Within DFT (r2SCAN), Ba1 Ni1 Pd1 Sn2 (space group I-4m2, tetragonal) is found to have a 5s orbital population per Sn atom (occupied states) of 1.6, a barycentre of the filled part of the Sn 5s band referenced to the Fermi energy of -7.45 eV, a 5p orbital population per Sn atom (occupied states) of 3.1 and a barycentre of the filled part of the Sn 5p band referenced to the Fermi energy of -2.55 eV.
CsPbGaSe3 (space group Cmcm) was studied in r2SCAN+rVV10, where its 5p orbital population per Cs atom (occupied states) equals 6.0, its DOS-weighted average of E − E_VBM over occupied Cs 5p states equals -8.67 eV, its 6s orbital population per Pb atom (occupied states) equals 1.9, its DOS-weighted average of E − E_VBM over occupied Pb 6s states equals -7.00 eV, its 6p orbital population per Pb atom (occupied states) equals 1.6 and its 4s orbital population per Ga atom (occupied states) equals 1.1.
Within r2SCAN+U, B4 Cu1 O10 Y2 (space group P2_1/c, monoclinic) is found to have a 2p orbital population per O atom (occupied states) of 4.9 and a DOS-weighted average of E − E_VBM over occupied O 2p states of -3.39 eV.
Within DFT (r2SCAN), CuZnAl (space group Imm2) is found to have a 3d orbital population per Cu atom (occupied states) of 9.7, a barycentre of the filled part of the Cu 3d band referenced to the Fermi energy of -3.97 eV, a 3d orbital population per Zn atom (occupied states) of 9.9, a barycentre of the filled part of the Zn 3d band referenced to the Fermi energy of -8.19 eV, a 3p orbital population per Al atom (occupied states) of 2.9 and a barycentre of the filled part of the Al 3p band referenced to the Fermi energy of -4.48 eV.
Ba2 O8 Rh3 (space group C2/m, monoclinic) was studied in DFT (r2SCAN), where its 5p orbital population per Ba atom (occupied states) equals 5.8, its DOS-weighted average of E − E_VBM over occupied Ba 5p states equals -11.61 eV, its 4d orbital population per Rh atom (occupied states) equals 7.0, its DOS-weighted average of E − E_VBM over occupied Rh 4d states equals -3.21 eV, its 2p orbital population per O atom (occupied states) equals 5.0 and its DOS-weighted average of E − E_VBM over occupied O 2p states equals -3.71 eV.
Within DFT (r2SCAN), ordered Pd3Ga0.75Al0.25 (space group P4/mmm, tetragonal) is found to have a 4d orbital population per Pd atom (occupied states) of 9.3, a barycentre of the filled part of the Pd 4d band referenced to the Fermi energy of -2.75 eV, a 4s orbital population per Ga atom (occupied states) of 1.2, a barycentre of the filled part of the Ga 4s band referenced to the Fermi energy of -6.44 eV, a 4p orbital population per Ga atom (occupied states) of 1.9 and a barycentre of the filled part of the Ga 4p band referenced to the Fermi energy of -3.84 eV.
F6 Pd2 Sr1 (space group C2/m, monoclinic) was studied in r2SCAN+rVV10, where its 4d orbital population per Pd atom (occupied states) equals 8.4, its DOS-weighted average of E − E_VBM over occupied Pd 4d states equals -1.35 eV, its 2p orbital population per F atom (occupied states) equals 5.6 and its DOS-weighted average of E − E_VBM over occupied F 2p states equals -4.21 eV.
C10H8CoN2O6V2 (space group P-1) was studied in r2SCAN+rVV10, where its 2p orbital population per N atom (occupied states) equals 3.4, its DOS-weighted average of E − E_VBM over occupied N 2p states equals -5.02 eV, its 1s orbital population per H atom (occupied states) equals 0.7, its DOS-weighted average of E − E_VBM over occupied H 1s states equals -6.51 eV, its 3d orbital population per Co atom (occupied states) equals 7.2 and its DOS-weighted average of E − E_VBM over occupied Co 3d states equals -2.09 eV.
Within DFT (r2SCAN), F1 K5 La4 O16 Si4 (space group I-4, tetragonal) is found to have a 3p orbital population per K atom (occupied states) of 5.9, a DOS-weighted average of E − E_VBM over occupied K 3p states of -11.37 eV, a 5d orbital population per La atom (occupied states) of 1.1, a DOS-weighted average of E − E_VBM over occupied La 5d states of -2.36 eV, a 4f orbital population per La atom (occupied states) of 0.2 and a DOS-weighted average of E − E_VBM over occupied La 4f states of -1.46 eV.
As3 Ge3 Rb1 (space group Pnma, orthorhombic) was studied in r2SCAN+rVV10, where its 4p orbital population per Rb atom (occupied states) equals 6.0, its DOS-weighted average of E − E_VBM over occupied Rb 4p states equals -12.11 eV, its 4s orbital population per Ge atom (occupied states) equals 1.5, its DOS-weighted average of E − E_VBM over occupied Ge 4s states equals -8.46 eV, its 4p orbital population per Ge atom (occupied states) equals 2.5 and its 4s orbital population per As atom (occupied states) equals 1.6.
Y1 Zr3 (space group P6_3/mmc, hexagonal) was studied in DFT (r2SCAN), where its 4d orbital population per Y atom (occupied states) equals 2.2, its barycentre of the filled part of the Y 4d band referenced to the Fermi energy equals -1.30 eV, its 4d orbital population per Zr atom (occupied states) equals 3.0 and its barycentre of the filled part of the Zr 4d band referenced to the Fermi energy equals -1.19 eV.
ScRuZn (space group I4mm) was studied in DFT (r2SCAN), where its 3d orbital population per Sc atom (occupied states) equals 1.9, its barycentre of the filled part of the Sc 3d band referenced to the Fermi energy equals -2.06 eV, its 4d orbital population per Ru atom (occupied states) equals 7.7, its barycentre of the filled part of the Ru 4d band referenced to the Fermi energy equals -1.97 eV, its 3d orbital population per Zn atom (occupied states) equals 9.9 and its barycentre of the filled part of the Zn 3d band referenced to the Fermi energy equals -7.24 eV.